Formula; Symmetry; System; Method; Remark; Result
non-crystalline Ga-Zn oxide of metal composition Ga:Zn = 2:1; -; "Zn atom (bonded to 4 O; 2.70 Å from the defect) at an O vacancy holding two H (charge 0; as two H on metals; the missing O was bonded to 3 Ga; nearest metals Ga at 1.6 Å, Ga at 2.2 Å, Ga at 3.1 Å, Zn at 3.2 Å and Ga at 3.3 Å)"; DFT-r2SCAN; "such values missed their lab check; a learned potential made the glass"; "quadrupole coupling C_Q of ⁶⁷Zn 16.9 MHz; field-gradient asymmetry η 0.17"
PtAl2; Fm-3m; H migration by the interstitial mechanism, no tunneling; r²SCAN + harmonic transition-state theory; "not checked against measurements; the saddle has a very soft mode, so its vibrations are rough"; "log10 of the diffusivity in m²/s (100 °C) -9.2; log10 of the diffusivity in m²/s (400 °C) -7.9; log10 of the diffusivity in m²/s (800 °C) -7.3; activation energy of diffusion (Arrhenius slope at 400 °C) 0.21 eV; log10 of the diffusion prefactor D0 in m²/s (400 °C) -6.4"
normal spinel magnesium aluminum oxide; -; arsenic on the oxygen site; DFT-r2SCAN; this charge state isn't settled; Bader charge of the As atom (defect charge +3) 0.37 e
Ge in fcc Au: grain-boundary diffusion, Σ9 (221)[1-10] symmetric tilt; -; -; DFT-PBEsol; the same calculation in r2SCAN missed its lab check; "energy of the substitutional Ge above the most stable state of Ge there 0.00 eV; energy of the pair of substitutional Ge and a vacancy on Au sites above the most stable state of Ge there 0.45 eV; energy of the Ge interstitial or interstitialcy above the most stable state of Ge there 0.25 eV"
Si(100)-(2×1), with one Cl on each dimer atom; -; "etch step (*Si)SiCl3 + Cl(g) → *Si• + SiCl4(g) (Cl• breaking the last Si-Si back bond; once the site has reacted with 2 Cl2), 1.18 nm² cell"; RPBE//r²SCAN+rVV10; "not checked against measurements; includes the strain of a crowded layer; without the halogen atom's spin-orbit coupling"; "adsorption energy before reaction (negative if bound) -0.14 eV; reaction energy (from the separated reactants to the separated products) -5.95 eV"
interstitial C near the interface of SiO2 on the polar faces of 4H-SiC; -; 0.5 Å into the 4H-SiC from interface 1, the Si face, (0001), of 4H-SiC against SiO2, bonded to 2 C + 1 Si at charge +2, bonded to 1 C + 3 Si at charge -2; DFT-HSE06; one site in one model; "net spin moment (charge state +1) 1 μB; length of the C atom's shortest bond, to C (charge state +1) 1.526 Å; intrinsic atomic orbital (IAO) charge of the C atom (charge state +1) -0.34 e; largest Hirshfeld spin of one atom, on C (charge state +1) 0.52 μB"
an isolated pair of neutral Be and I atoms; -; lowest electronic state found, classical scattering by the repulsive part of the potential, by centre-of-mass energy; scalar-relativistic LDA; not checked against measurements; "momentum-transfer cross section (at 100 eV) 2.67 Å²; momentum-transfer cross section (at 300 eV) 1.42 Å²; momentum-transfer cross section (at 1000 eV) 0.623 Å²"
the reaction SiBr3* → SiBr2* + Br* on Mo(111); -; -; harmonic transition-state theory on rev-vdW-DF2; this method missed its lab check on barriers; "log10 of the forward rate constant in s⁻¹ (200 °C) 11.4; log10 of the forward rate constant in s⁻¹ (300 °C) 11.6; log10 of the forward rate constant in s⁻¹ (400 °C) 11.8; log10 of the backward rate constant in s⁻¹ (300 °C, per site at unit coverages) 2.2"
Lu/Nb co-substituted Pca2₁ ZrO2 (Lu on 3.12% of cation sites, Nb on 3.12% of cation sites); -; mechanically free, single SQS configuration Zr30LuNbO64, uniform polarization flip, spacer layers turn polar and polar layers turn into spacers; DFT-PBEsol; "not checked against measurements; another path to the same state is lower"; switching barrier 102.5 meV per formula unit
unsupported (010) nanosheet comprising 6 cationic layers of m-Hf0.5Zr0.5O2 (P21/c); -; interleaved Hf and Zr planes, top and bottom surfaces each with 1 HCl adsorbed per 27 Å² cell; HSE06 on r²SCAN+rVV10 geometries; not checked against measurements; "surface energy (mean of both faces, relative to the crystal and free HCl at 0 K) 0.7 J/m2; energy relative to the bulk monoclinic (P21/c) phase and free HCl at 0 K 206.9 meV per cation; energy change from the bare film (per HCl taken up, negative if favorable) -1.005 eV"
wurtzite GaN co-doped with Mg (12.5% of cation sites) and Hf (12.5% of cation sites); -; σ = 0, Ga36Mg6Hf6N48 SQS (one configuration), lowest path found for P reversal of 48 f.u., no constraint on the path; HSE06 on r²SCAN+rVV10 geometries; not checked against measurements; switching barrier 81.6 meV per formula unit
amorphous silicon oxycarbide with 9% C and no H (modelled as Si42C10O64); -; one CH4 molecule, at one cell's bottleneck, in a ring of 10 Si, 1 C and 9 O atoms, centred 2.34 Å from the nearest atom of the undisturbed glass, closest contact H to O 2.04 Å, at the transition state; r²SCAN+rVV10; the glass is a bond-switching model; "harmonic wavenumber of the guest with the glass held still (7th highest mode) 1360 cm-1; harmonic wavenumber of the guest with the glass held still (8th highest mode) 1350 cm-1; harmonic wavenumber of the guest with the glass held still (9th highest mode) 1310 cm-1; harmonic wavenumber of the guest with the glass held still (10th highest mode) 520 cm-1; harmonic wavenumber of the guest with the glass held still (11th highest mode) 480 cm-1; harmonic wavenumber of the guest with the glass held still (12th highest mode) 410 cm-1"
amorphous In-Ga-Zn oxide (In:Ga:Zn = 3:1:2); -; "O atom (of a hydroxyl; neighbours Zn at 1.99 Å (which has 4 O), Zn at 2.04 Å (3 O), In at 2.40 Å (6 O); H at 0.995 Å; 1.0 Å from the defect) at interstitial H (charge -1; as a hydroxyl; nearest metals Zn at 2.4 Å, Zn at 2.4 Å, Zn at 2.5 Å, In at 2.8 Å and In at 2.9 Å)"; r²SCAN ΔSCF; "a learned potential made the glass; metals trap two of the electrons, and in HSE06 such forms are almost never as stable as charge +1; without the cell's charged background, about 0.2 eV higher per unit of positive charge"; core-level O 1s binding-energy shift (relative to its element's mean in the defect-free film) 0.83 eV
underdense amorphous InGaZnO4 of density 5.53 g/cm³; -; "In atom (neighbours O at 2.04, 2.06, 2.13, 2.20 and 2.23 Å; nearest metal Ga at 2.86 Å; 3.81 Å from the defect) at an O vacancy (charge +1; the missing O was bonded to 2 In and 2 Ga; nearest metals Ga at 1.9 Å, In at 2.1 Å, Ga at 2.5 Å, In at 2.6 Å and Ga at 3.4 Å)"; HSE06 on r²SCAN geometries; "a learned potential made the glass; this form is never the stable one in HSE06"; "net s spin on the atom (in its PAW sphere) 0.002 electrons; net p spin on the atom (in its PAW sphere) 0.000 electrons; net d spin on the atom (in its PAW sphere) 0.000 electrons"
gas-phase reaction In(dmap)3 + H2O → In(OH)(dmap)2 + Hdmap; -; dmap: 1-dimethylamino-2-propoxo; transition-state theory on PBE0-D3(BJ); "not checked against measurements; the saddle lies below the separated products; the reactants first form a complex; the barrier from the reactants' complex may be much higher"; "log10 of the rate per molecule in s⁻¹ under 100 Pa of the co-reactant (200 °C) 3.1; log10 of the rate per molecule in s⁻¹ under 100 Pa of the co-reactant (300 °C) 2.8; log10 of the rate per molecule in s⁻¹ under 100 Pa of the co-reactant (400 °C) 2.7"
gaseous RhH(OAc); -; name: (acetato)hydridorhodium; ωB97M-V//ωB97X-D3(BJ); not checked against measurements; adiabatic electron affinity 1.75 eV
model native oxide of Mo: a-MoO3, 4.1 OH nm⁻²; -; reaction OH* + BuPO3H2 → O2P(OH)Bu* + H2O (BuPO3H2 = butylphosphonic acid), 1.46 nm² surface unit cell, gas-phase pressure of 10 Pa; transition-state theory on r²SCAN+rVV10; "this method missed its lab check on sticking probabilities; a higher saddle may lie on the way; no saddle was found; one patch of a glass that a learned potential made; the path is probably at a poor site"; "log10 of the net rate per site in s⁻¹, ignoring competing reactions (150 °C) -1.9; log10 of the net rate per site in s⁻¹, ignoring competing reactions (250 °C) 1.6; log10 of the net rate per site in s⁻¹, ignoring competing reactions (350 °C) 2.1; log10 of the net rate per site in s⁻¹, ignoring competing reactions (450 °C) 1.9"
alpha-beryllia; -; magnesium on the beryllium site, q = -2, w/o free-carrier scattering, directional avg.; HSE06 (partly with r²SCAN force constants) + T-matrix and Boltzmann transport; "the same calculation in r2SCAN missed its lab check on dopants that give free carriers; the defect's scattering is probably a little low"; "threshold defect concentration (lowering the lattice thermal conductivity at 300 K by 10%) 2.5e+18 cm⁻³; threshold defect concentration (lowering the lattice thermal conductivity at 300 K by 50%) 2.7e+19 cm⁻³"
non-crystalline In-Ga oxide of metal composition In:Ga = 2:1; -; "O atom (bonded to 3 In and 1 Ga; 2.99 Å from the defect) at an O vacancy (charge +2; the missing O was bonded to 2 In and 2 Ga; nearest metals Ga at 2.2 Å, In at 2.6 Å, In at 2.7 Å, Ga at 2.7 Å and Ga at 3.4 Å)"; DFT-r2SCAN; "such values missed their lab check; a learned potential made the glass"; "quadrupole coupling C_Q of ¹⁷O 1.51 MHz; field-gradient asymmetry η 0.75"
surface reaction Rh(cyclo[CCHCHCHCH])(ads) → Rh(ads) + cyclo[CCHCHCHCH](ads) on RhAl(110) (Al/Rh termination); -; -; optB88-vdW//rev-vdW-DF2; "the same calculation in rev-vdW-DF2 missed its lab check; the saddle has no imaginary mode on a rigid slab"; activation barrier from the adsorbed reactant 0.59 eV
adlayer of Cp on Al-terminated γ-TiAl(110); -; 1.83 nm² surface supercell; r²SCAN+rVV10//rev-vdW-DF2; "not checked against measurements; the slab's lower magnetic state isn't used"; "mean formation energy per adsorbate (0.5 per nm², against CH4(g) and H2(g)) 6.05 eV; mean formation energy per adsorbate (1.1 per nm², against CH4(g) and H2(g)) 6.05 eV; mean formation energy per adsorbate (1.6 per nm², against CH4(g) and H2(g)) 6.05 eV; mean formation energy per adsorbate (2.2 per nm², against CH4(g) and H2(g)) 6.05 eV; mean formation energy per adsorbate (2.7 per nm², against CH4(g) and H2(g)) 6.21 eV; mean formation energy per adsorbate (3.3 per nm², against CH4(g) and H2(g)) 6.28 eV"
the gas-phase ion-pair formation e⁻ + CH2(SiCl3)2 → SiCl3CH2SiCl2⁺ (rearranged) + Cl⁻ + e⁻; -; parent molecule: bis(trichlorosilyl)methane; ωB97M-V//ωB97X-D3(BJ); not checked against measurements; thermochemical threshold energy at 0 K 7.84 eV
1T-PtSe2 monolayer, free-standing, with adjacent upper-face and lower-face Se vacancies at minimum separation and one Ta atom; -; -; r²SCAN+rVV10; "not checked against measurements; a trap on the path costs more to leave"; barrier to pass through the sheet from where it lands 0.86 eV
dissociative ionization of gaseous CHF2CF2 into C2HF3 + F⁺ + 2 e⁻ by electron impact; -; parent molecule: 1,1,2,2-tetrafluoroethyl radical; CCSD(T)//ωB97X-D3(BJ); not checked against measurements; thermochemical threshold energy at 0 K 19.82 eV